First-principles data

PBEsol on HSE06 geometries predicts that Mn on C's site in cubic diamond (C) (charge +1, spin 1, about C3v symmetry, nucleus: C with 3 C at 1.51 Å and 1 Mn at 1.77 Å, 1.77 Å from the atom with the most spin, mean of 4 alike) has a carbon-13 contact hyperfine coupling of -13.3 MHz, a b(¹³C) (where A∥ = a + 2b) of -0.40 MHz and a N↑ − N↓ in the atom's Voronoi cell of -0.025 electrons.

HSE06 gives Pd on Si's site in 4H-SiC [P63mc] (4H polytype, charge -2, spin 1, on the hexagonal site of Si, about C3v symmetry, nucleus: C with 4 Si at 1.87 to 1.91 Å, 4.8 Å from the atom with the most spin, mean of 3 alike) (remark: the ground state is unsure) a carbon-13 contact hyperfine coupling of 2.46 MHz, a b(¹³C) (where A∥ = a + 2b) of 0.53 MHz, a N↑ − N↓ in the atom's Voronoi cell of 0.008 electrons, a s-orbital spin population in the atom's PAW sphere of 0.001 electrons and a site-projected net spin of p character (PAW sphere) of 0.004 electrons.